Calculated properties

compound; symmetry; case; method; remark; result
aqueous complexation equilibrium Cu(C2H7NO)(H2O)2⁺ + C2H7NO = Cu(C2H7NO)2⁺ + 2 H2O; -; ligand, in any protonation state: ethanolamine; ωB97M-V/SMD//B3LYP-D4 with no outer waters; "this method missed its lab check; the method's mean absolute error on like measurements is 8.1 log units"; "log₁₀ K_bind (25 °C) 8.1; ΔG°_rxn(25 °C) -46.0 kJ/mol"
eighth transition state in the aqueous cleavage of the Si-N bond of Si(NH2)3-NHSi(CH3)3 (a cluster model of SiCN) by H3PO4; -; "3 further explicit waters, etchant at 1 mol/L, associative path; at this point: H transfer"; ωB97M-V/SMD//B3LYP-D4; -; "Wiberg index of the scissile Si–N bond to the leaving group 0.43; IAO-derived charge of the silicon center 1.73 e; charge of the departing N atom in the intrinsic atomic orbital basis -0.91 e"
antipolar o-Hf0.5Zr0.5O2 (Pbca) with Si substituted at 6.25% of the cation sites; -; on a (111) polar-phase template at 0% epitaxial strain, in its own energetically favored orientation, one Hf15Zr15Si2O64 quasirandom configuration; PBEsol; not checked against measurements; total energy difference with respect to the Pca2_1 ferroelectric film 19.5 meV per formula unit
Sc-substituted wurtzite GaN (33.3% cation-site substitution); -; (0001)-oriented film at -2% biaxial strain, single Ga32Sc16N48 special quasirandom structure; LDA; not checked against measurements; longitudinal bulk acoustic wave velocity along the c axis, open circuit 7.44 km s⁻¹
InGaZnO4 (IGZO); P2/m, #10; Ga_i, Ga and Zn ordered in rows, charge +3, atom: Ga with 5 O at 1.86 to 2.05 Å and 1 Zn at 2.61 Å, part of the defect; r2SCAN; metastable, as the same atoms form a lower defect; "Ga Bader charge q (ground state) 1.92 e; Bader charge difference Δq of Ga (defective minus pristine crystal) -0.01 e"
zinc-blende gallium arsenide; F-43m, #216; Sb_Ga, q = +2, n_def = 1 × 10²⁰ cm⁻³, no scattering by free carriers; r²SCAN + T-matrix and Boltzmann transport; "this method missed its lab check on dopants that give free carriers; the change in the bonds probably reaches beyond the atoms calculated"; "mean phonon-defect scattering rate τ⁻¹ at 0.5 THz from the mass perturbation VM alone 0.0064 ns⁻¹; mean phonon-defect scattering rate τ⁻¹ at 1 THz from the mass perturbation VM alone 0.14 ns⁻¹; mean phonon-defect scattering rate τ⁻¹ at 1.5 THz from the mass perturbation VM alone 1.6 ns⁻¹; mean phonon-defect scattering rate τ⁻¹ at 2 THz from the mass perturbation VM alone 16 ns⁻¹; mean phonon-defect scattering rate τ⁻¹ at 3 THz from the mass perturbation VM alone 11 ns⁻¹; mean phonon-defect scattering rate τ⁻¹ at 4 THz from the mass perturbation VM alone 2.5 ns⁻¹"
the aqueous oxidation of the Si-Sn bond of SiH2(OH)-SnH3 (a cluster model of SiGeSn) by H2O2; -; 3 further explicit waters, etchant at 1 mol/L, multistep oxidation; LC-ωPBE-D3(BJ)/SMD//B3LYP-D4; "this method missed its lab check; the change with temperature is unreliable; a lower path may exist"; per-bond log10 TST rate (rate in s⁻¹) for 1 M etchant at T = 80 °C -5.1
Ge-substituted rutile TiO2 (1 Ge_Ti per 8-f.u. cell); -; P-1 film in (101) orientation, in-plane lattice locked to RuO2, ideal rutile coordinate system; LDA; the same calculation in PBEsol on the r2SCAN+rVV10 structure missed its lab check; "aa component of the electronic dielectric tensor 7.11; ε∞ (E ∥ b) 6.91; clamped-ion dielectric constant in the c direction 8.21"
Cu(iPr-amd) adsorbed on Al-terminated θ-CuAl2(001) precovered with 3.8 CH3 per nm²; -; 1.83 nm² cell, iPr-amd: N,N'-diisopropylacetamidinate; r²SCAN+rVV10//rev-vdW-DF2; "the same calculation in rev-vdW-DF2 missed its lab check on clean surfaces; the surface itself rearranges; the layer rearranges into a lower form than its reference; the search may have missed a lower arrangement of the layer"; "adsorption energy E_ads (negative = bound) -5.03 eV; ΔE_ads relative to the clean surface (positive = weaker adsorption) -0.35 eV"
non-crystalline Si3N4 with 4.3 surface NH2 and 4.3 surface NH per square nanometer; -; "reaction [C4H7O2]* + HfCl4 → Cl* + [C4H7O2]HfCl3 at a full inhibitor layer of butanoic acid (bound by nPrCOOH + NH2* → C4H7O2* + NH3; 4.3 per nm²), in-plane cell area 1.16 nm²"; ωB97M-V//r²SCAN+rVV10; "not checked against measurements; a higher saddle may lie on the way; an unconfirmed saddle; its edge-sharing tetrahedra may be unusually reactive; one patch of a glass that a learned potential made; the slab has a lower form"; "ΔE‡ relative to the separated reactants 1.57 eV; surface reaction barrier starting from the adsorbed state 2.99 eV"
a-HfO2 (6.7 OH/nm²); -; reaction WCl5 → WCl4* + Cl*, supercell area 1.19 nm², p_gas = 10 Pa; transition-state theory on optB88-vdW//r²SCAN+rVV10; "r2SCAN+rVV10 missed its lab check on sticking probabilities; a higher saddle may lie on the way; includes a rearrangement of the surface; one patch of a glass that a learned potential made; other bonds change too; the product can fall back, so it assumes a further step that takes 1 s"; "log10 of the net turnover frequency in s⁻¹ at 150 °C, neglecting competing reactions 4.1; log10 of the net turnover frequency in s⁻¹ at 250 °C, neglecting competing reactions 3.9; log10 of the net turnover frequency in s⁻¹ at 350 °C, neglecting competing reactions 3.6; log10 of the net turnover frequency in s⁻¹ at 450 °C, neglecting competing reactions 3.1"
180° domain wall on the (100) plane in tetragonal PbTiO3; -; under -1% biaxial strain in the plane normal to the polar axis; LDA on r²SCAN+rVV10 geometries; not checked against measurements; wall energy 276.8 mJ/m²
the gas-phase reaction Si(nPr)(OMe)3 → Si(nPr)(OMe)2 + OMe; -; -; a collision-limit estimate on CCSD(T)//PBE0-D3(BJ); not checked against measurements; "log10 of an upper bound on the high-pressure rate constant in s⁻¹ at 200 °C -37.5; log10 of an upper bound on the high-pressure rate constant in s⁻¹ at 300 °C -27.5; log10 of an upper bound on the high-pressure rate constant in s⁻¹ at 400 °C -20.5"
gaseous TaOI2; -; name: diiodooxotantalum; ωB97M-V//ωB97X-D3(BJ); not checked against measurements; "IE_v 8.64 eV; adiabatic IP 8.32 eV"
borophosphosilicate glass with a 3:2:14 molar ratio of boron to phosphorus to silicon (model composition Si28B6P4O75); -; reaction B-O + HF → B-F + H-O of one molecule with one B-O bond, one typical site, d(B–O) = 1.36 Å, ∠B–O–Si = 127°, attacked B coordination 3 O, leaving O coordination 1 B + 1 Si; r²SCAN on r²SCAN+rVV10 geometries; "barely checked against measurements; the glass is a bond-switching model; probably about 0.2 eV too low, to judge by coupled cluster on molecules; the attacked bond doesn't fully break"; "transition-state energy relative to the gas-phase molecule and pristine glass 1.01 eV; reaction barrier measured from the molecule's most stable state beside the bond 1.58 eV"
La-substituted wurtzite Al0.75Sc0.25N (8.33% cation-site substitution); -; stress-free, one Al32Sc12La4N48 SQS, homogeneous ferroelectric reversal along the path through the layered-hexagonal nonpolar reference; HSE06 on r²SCAN+rVV10 geometries; -; theoretical band gap (at the transition state) 2.67 eV